Computed values

According to HISS, the N_O defect in a-In-Ga-Zn-O with a cation ratio of In:Ga:Zn = 2:1:1 (Fermi level at the conduction band minimum, against ½N2 and ½O2) (remark: a learned potential made the glass; not checked against measurements, and a related check on crystals missed) has a formation energy standard deviation among defect sites, charge +1 of 0.49 eV and a formation energy standard deviation among defect sites, charge -1 of 0.31 eV.
At the HSE06 (relaxed in HSE06) level, interstitial H in amorphous In-Ga-Zn oxide (In:Ga:Zn = 4:2:3) (Fermi level at the conduction band minimum, against ½H2) (remark: a learned potential made the glass; not checked against measurements) shows a formation energy standard deviation among defect sites, charge +1 of 0.17 eV and an intersite standard deviation of the energy of formation at charge -1 (hydride centres only at charge -1) of 0.44 eV.
At the DFT-HSE06 level, amorphous indium zinc oxide (1:2 In:Zn) with one O replaced by N (Fermi level at the conduction band minimum, against ½N2 and ½O2) (remark: a learned potential made the glass; not checked against measurements, and a related check on crystals missed) shows a formation energy standard deviation among defect sites, charge +1 of 0.36 eV and a formation energy standard deviation among defect sites, charge -1 of 0.28 eV.
According to DD-PBE0, vacancy–hydrogen complex with two H in one V_O in low-density amorphous InGaZnO4 (4.75 g/cm³) (Fermi level at the conduction band minimum, against ½O2 and ½H2) (remark: a learned potential made the glass; not checked against measurements) has a formation energy standard deviation among defect sites, charge +2 of 0.55 eV and a formation energy standard deviation among defect sites, charge 0 of 0.54 eV.
According to DFT-r2SCAN, the Cl_O defect in a-In-Ga-Zn-O with a cation ratio of In:Ga:Zn = 5:1:6 (Fermi level at the conduction band minimum, against ½Cl2 and ½O2) (remark: a learned potential made the glass; not checked against measurements; the sites that gave a value needn't be typical; some sites trap no further electrons; some of its traps are shallow in r2SCAN, and may ionise in a larger cell) has a formation energy standard deviation among defect sites, charge -1 of 0.71 eV.
According to DD-PBE0, H_i defect in amorphous In-Ga-Zn oxide, cation ratio In:Ga:Zn = 1:4:1 (Fermi level at the conduction band minimum, against ½H2) (remark: a learned potential made the glass; not checked against measurements; some of its traps are shallow in r2SCAN, and may ionise in a larger cell) has a formation energy standard deviation among defect sites, charge -1 of 0.33 eV.
At the DFT-HSE06 level, F_i defect in amorphous In-Ga-Zn oxide, cation ratio In:Ga:Zn = 3:1:2 (Fermi level at the conduction band minimum, against ½F2) (remark: a learned potential made the glass; not checked against measurements) shows a formation energy standard deviation among defect sites, charge -1 of 0.29 eV.
According to HSE06 (relaxed in HSE06), a substitutional H on an O site in amorphous indium zinc oxide (In/Zn = 2/1) (Fermi level at the conduction band minimum, against ½O2 and ½H2) (remark: a learned potential made the glass; not checked against measurements) has a formation energy standard deviation among defect sites, charge +1 of 0.26 eV.
At the DD-PBE0 level, an O vacancy holding one H in amorphous In-Ga-Zn oxide (In:Ga:Zn = 1:1:4) (Fermi level at the conduction band minimum, against ½O2 and ½H2) (remark: a learned potential made the glass; not checked against measurements) shows a formation energy standard deviation among defect sites, charge +1 of 0.35 eV.
According to DFT-HSE06, the F_O defect in a-In-Ga-Zn-O with a cation ratio of In:Ga:Zn = 2:1:3 (Fermi level at the conduction band minimum, against ½F2 and ½O2) (remark: a learned potential made the glass; not checked against measurements) has a formation energy standard deviation among defect sites, charge +1 of 0.48 eV.
At the HSE06 (relaxed in HSE06) level, the N_O defect in a-In-Ga-Zn-O with a cation ratio of In:Ga:Zn = 1:2:1 (Fermi level at the conduction band minimum, against ½N2 and ½O2) (remark: a learned potential made the glass; not checked against measurements, and a related check on crystals missed) shows a formation energy standard deviation among defect sites, charge +1 of 0.56 eV, a formation energy standard deviation among defect sites, charge 0 of 0.19 eV and a formation energy standard deviation among defect sites, charge -1 of 0.31 eV.
According to HISS, the Cl_O defect in a-In-Ga-Zn-O with a cation ratio of In:Ga:Zn = 10:1:1 (Fermi level at the conduction band minimum, against ½Cl2 and ½O2) (remark: a learned potential made the glass; not checked against measurements; some sites trap no further electrons) has a formation energy standard deviation among defect sites, charge +1 of 0.72 eV.